crystal	symmetry	case	method	remark	result
hexagonal Ga$_2$Ni$_4$GdLa	P$\bar{6}$m2	-	DFT (PBEsol)	-	transverse sound velocity v$_t$ of the polycrystalline aggregate 2.150 km s⁻¹; elastic Debye temperature θ$_D$ 279.3 K
monoclinic PbCr	P2$_1$	-	DFT (PBEsol)	-	calculated electronic band gap 0.0 eV
trigonal Cs$_6$OSe$_2$	P$\bar{3}$m1	-	HSE06 hybrid DFT	-	calculated electronic band gap 2.7 eV
rhombohedral Sn$_2$TaS$_6$	R$\bar{3}$	-	rVV10	-	formation energy -0.7 eV per atom
monoclinic ZnBeTe$_2$	Pm	Pm-ordered, unlike-pair fraction 50%	DFT-LDA	doubtful: it includes the strain energy of another functional's geometry	energy relative to the Pna21 ordering 7.892 meV/atom
rhombohedral Ti$_2$GaCuO$_6$	R3	-	DFT (PBEsol)	-	lowest q = 0 optical phonon frequency ν$_{opt}$ (minus sign if imaginary) 76.74 1/cm
cubic Ga$_6$Cd$_4$O$_{12}$S	I$\bar{4}$3m	-	r2SCAN meta-GGA	-	hole conductivity effective mass (directional harmonic mean) 0.835 m_e; median optical transition energy 8.388 eV
orthorhombic C$_2$Cl$_2$FNS	P2$_1$2$_1$2$_1$	+2.4% isotropic strain within the (001) plane	HSEsol	-	calculated minimum vertical band gap 5.175 eV